Simulation summary

La2MgCaO5 in Immm | PBEsol | average electron effective mass: 1.13 m₀